When C2HO2Cl3 (P2_1/c) is calculated with r2SCAN+rVV10, the electron m* (∥ a) is 6.1 m₀ and the electron effective mass along [010] is 12 m₀.